Within LDA, Ruddlesden-Popper-type Ba3Zr2O7 (stress-free, space group Cmcm, the ideal Ruddlesden-Popper cell's axes a ≤ b, single domain at 0 K and fixed strain) (remark: not checked against measurements; functionals give different space groups) is found to have a permittivity between fields of ±1 MV/cm (along b) of 46.5, a polarization induced by 1 MV/cm (along b) of 4.03 μC/cm² and an energy density stored at 1 MV/cm (along b) of 2.00 J/cm³.

Within r²SCAN+rVV10 with PBEsol's Born charges and ε∞, perovskite SrTiO3 with 1 Zn for Ti and 1 O vacancy in 8 formula units (lowest arrangement found, stress-free, space group P1, pseudocubic axes a ≤ b ≤ c, single domain at 0 K and fixed strain) (remark: this method missed its lab check; the cell is polar, so this may be a frozen ferroelectric's response; its symmetry isn't settled; omits the quantum motion that keeps real SrTiO3 non-polar) is found to have a permittivity between fields of ±1 MV/cm (along c) of 169, a polarization induced by 1 MV/cm (along c, in the stiffer sense) of 14.55 μC/cm², an energy density stored at 1 MV/cm (along c, in the stiffer sense) of 4.51 J/cm³, a polarization induced by 1 MV/cm (along c, in the softer sense) of 15.17 μC/cm² and an energy density stored at 1 MV/cm (along c, in the softer sense) of 4.52 J/cm³.

anatase TiO2 co-doped with 1 Y substituting for Ti and 1 interstitial Li per 8 formula units (Cm symmetry, lowest in energy of the configurations tested, zero-stress cell, axes as in ideal anatase (a ≤ b), single domain at constant strain and 0 K) was studied in LDA (remark: the same calculation in r2SCAN+rVV10 missed its lab check; functionals give different space groups; the cell is polar, so this may be a frozen ferroelectric's response), where its permittivity between fields of ±1 MV/cm (along b) equals 89.2, its polarization induced by 1 MV/cm (along b) equals 7.81 μC/cm² and its energy density stored at 1 MV/cm (along b) equals 3.15 J/cm³.

the anatase polymorph of TiO2 with substitution of 1 Ti by Sr and 2 O by F in every 16 formula units (lowest-energy configuration in the search, zero-stress geometry, symmetry P-4m2, a ≤ b along the parent anatase axes, single-domain crystal at constant strain, 0 K) was studied in LDA (remark: the same calculation in r2SCAN+rVV10 missed its lab check), where its permittivity between fields of ±1 MV/cm (along b) equals 43.1, its polarization induced by 1 MV/cm (along b) equals 3.73 μC/cm² and its energy density stored at 1 MV/cm (along b) equals 1.86 J/cm³.

rutile TiO2 with 2 Al_Ti and 1 V_O per 8-f.u. cell (lowest-energy configuration found, (101) film under +2% biaxial strain, space group P1, ideal rutile axes, single domain, 0 K, constant strain) was studied in r²SCAN+rVV10 with PBEsol's Born charges and ε∞ (remark: this method missed its lab check; the cell is polar, so this may be a frozen ferroelectric's response; undoped rutile TiO2 comes out much too soft), where its permittivity between fields of ±1 MV/cm (normal to the film) equals 62.2, its polarization induced by 1 MV/cm (normal to the film, in the stiffer sense) equals 5.29 μC/cm² and its energy density stored at 1 MV/cm (normal to the film, in the stiffer sense) equals 2.60 J/cm³.

rutile TiO2 with 4 F_O and 1 V_Ti per 8-f.u. cell (lowest arrangement found, stress-free, space group C2/m, the ideal rutile cell's axes a ≤ b, single domain at 0 K and fixed strain) was studied in r²SCAN+rVV10 with PBEsol's Born charges and ε∞ (remark: this method missed its lab check; undoped rutile TiO2 comes out much too soft), where its permittivity between fields of ±1 MV/cm (along b) equals 79.7, its polarization induced by 1 MV/cm (along b) equals 6.97 μC/cm² and its energy density stored at 1 MV/cm (along b) equals 3.37 J/cm³.

Within PBEsol, a (001) superlattice of rock-salt SrO and BaO (1 and 1 cation planes in turn, stress-free, space group P4mm, pseudocubic axes a ≤ b, single domain at 0 K and fixed strain) (remark: not checked against measurements; functionals disagree on whether it's polar; the cell is polar, so this may be a frozen ferroelectric's response) is found to have a permittivity between fields of ±1 MV/cm (normal to the layers) of 24.6, a polarization induced by 1 MV/cm (normal to the layers, in the stiffer sense) of 1.90 μC/cm², an energy density stored at 1 MV/cm (normal to the layers, in the stiffer sense) of 0.92 J/cm³, a polarization induced by 1 MV/cm (normal to the layers, in the softer sense) of 2.29 μC/cm² and an energy density stored at 1 MV/cm (normal to the layers, in the softer sense) of 1.19 J/cm³.

CaHfO3 crystallized in a perovskite lattice ((001) epilayer, biaxial strain +1%, SG P21/m, pseudocubic a ≤ b, single domain, T = 0 K, const. strain) was studied in LDA (remark: not checked against measurements), where its permittivity between fields of ±1 MV/cm (normal to the film) equals 22.9, its polarization induced by 1 MV/cm (normal to the film) equals 1.94 μC/cm² and its energy density stored at 1 MV/cm (normal to the film) equals 0.97 J/cm³.

Within PBEsol, SrZrO3 crystallized in a perovskite lattice ((001) epilayer, biaxial strain -3%, SG P21/m, pseudocubic a ≤ b, single domain, T = 0 K, const. strain) (remark: not checked against measurements) is found to have a permittivity between fields of ±1 MV/cm (normal to the film) of 59.1, a polarization induced by 1 MV/cm (normal to the film) of 5.14 μC/cm² and an energy density stored at 1 MV/cm (normal to the film) of 2.49 J/cm³.

Within r²SCAN+rVV10 with PBEsol's Born charges and ε∞, BaSnO3 crystallized in a perovskite lattice ((001) epilayer, biaxial strain -1%, SG P4/mmm, pseudocubic a ≤ b, single domain, T = 0 K, const. strain) (remark: not checked against measurements; functionals give different space groups) is found to have a permittivity between fields of ±1 MV/cm (normal to the film) of 19.3, a polarization induced by 1 MV/cm (normal to the film) of 1.62 μC/cm² and an energy density stored at 1 MV/cm (normal to the film) of 0.81 J/cm³.

rutile-structured TiO2 with Ti-site Ge substitution (1 in 8 f.u.) ((110) film biaxially strained by 0%, C2/m structure, indexed on the parent rutile cell with a ≤ b, single domain, clamped at constant strain, 0 K) was studied in LDA (remark: the same calculation in r2SCAN+rVV10 missed its lab check; for one orientation of the dopants; seems to include a switch that may be irreversible; undoped rutile TiO2 comes out much too soft), where its permittivity between fields of ±1 MV/cm (normal to the film) equals 197, its polarization induced by 1 MV/cm (normal to the film) equals 17.35 μC/cm² and its energy density stored at 1 MV/cm (normal to the film) equals 6.81 J/cm³.

the rutile phase of TiO2 ((110) film strained 50% of the way to the lattice of RhO2, space group Cmm2, the ideal rutile cell's axes a ≤ b, single domain at 0 K and fixed strain) was studied in LDA (remark: the same calculation in r2SCAN+rVV10 missed its lab check; functionals disagree on how polar it is; the cell is polar, so this may be a frozen ferroelectric's response; its symmetry isn't settled; undoped rutile TiO2 comes out much too soft), where its permittivity between fields of ±1 MV/cm (normal to the film) equals 237, its polarization induced by 1 MV/cm (normal to the film) equals 20.89 μC/cm² and its energy density stored at 1 MV/cm (normal to the film) equals 7.87 J/cm³.

rutile-phase TiO2 containing 2 Zn in place of Ti and 2 vacant O sites per 8 formula units (minimum-energy configuration among those tried, relaxed to σ = 0, SG P1, ideal rutile axes a ≤ b, one domain, 0 K, constant strain) was studied in LDA (remark: the same calculation in r2SCAN+rVV10 missed its lab check; the rutile cell is probably only metastable; the cell is polar, so this may be a frozen ferroelectric's response; undoped rutile TiO2 comes out much too soft), where its permittivity between fields of ±1 MV/cm (along a) equals 34.1, its polarization induced by 1 MV/cm (along a, in the stiffer sense) equals 2.92 μC/cm², its energy density stored at 1 MV/cm (along a, in the stiffer sense) equals 1.45 J/cm³, its polarization induced by 1 MV/cm (along a, in the softer sense) equals 2.95 μC/cm² and its energy density stored at 1 MV/cm (along a, in the softer sense) equals 1.47 J/cm³.

Within r²SCAN+rVV10 with PBEsol's Born charges and ε∞, a SrTiO3/BaZrO3 superlattice (perovskite structure, (110) orientation) (2 and 2 cation planes in turn, stress-free, space group P2, pseudocubic axes a ≤ b, single domain at 0 K and fixed strain) (remark: this method missed its lab check; the cell is polar, so this may be a frozen ferroelectric's response; its symmetry isn't settled; omits the quantum motion that keeps real SrTiO3 non-polar) is found to have a permittivity between fields of ±1 MV/cm (normal to the layers) of 60.3, a polarization induced by 1 MV/cm (normal to the layers) of 5.25 μC/cm² and an energy density stored at 1 MV/cm (normal to the layers) of 2.62 J/cm³.

Within LDA, perovskite-type CaTiO3 in which niobium replaces 1 of the titanium atoms and nitrogen replaces 1 of the oxygen atoms in 8 formula units (minimum-energy configuration among those sampled, fully optimized, P1 symmetry, a ≤ b ≤ c in pseudocubic notation, monodomain, clamped-cell response at 0 K) (remark: the same calculation in r2SCAN+rVV10 missed its lab check; functionals disagree on how polar it is; the cell is polar, so this may be a frozen ferroelectric's response; r2SCAN+rVV10 overestimates undoped CaTiO3's permittivity) is found to have a permittivity between fields of ±1 MV/cm (along a) of 127, a polarization induced by 1 MV/cm (along a, in the stiffer sense) of 9.25 μC/cm², an energy density stored at 1 MV/cm (along a, in the stiffer sense) of 4.17 J/cm³, a polarization induced by 1 MV/cm (along a, in the softer sense) of 13.05 μC/cm² and an energy density stored at 1 MV/cm (along a, in the softer sense) of 6.41 J/cm³.

SrTiO3 crystallized in a perovskite lattice ((001) film clamped to the lattice of SrIrO3, space group Ima2, pseudocubic axes a ≤ b, single domain at 0 K and fixed strain) was studied in LDA (remark: the same calculation in r2SCAN+rVV10 missed its lab check; the cell is polar, so this may be a frozen ferroelectric's response; its symmetry isn't settled; omits the quantum motion that keeps real SrTiO3 non-polar), where its permittivity between fields of ±1 MV/cm (normal to the film) equals 135, its polarization induced by 1 MV/cm (normal to the film) equals 11.90 μC/cm² and its energy density stored at 1 MV/cm (normal to the film) equals 5.38 J/cm³.